orthorhombic Hf2TiSiO8 in Cmm2, (001) in-plane biaxial strain of -2% | PBEsol | calculated band gap: 2.2 eV
keatite (silica) in P43212, +2.4% shear deformation between [001] and [110] | HSE06 | calculated band gap: 7.5 eV [experiment: unstrained SiO2 (quartz, P3121): band gap = 9.0 eV (approximate)]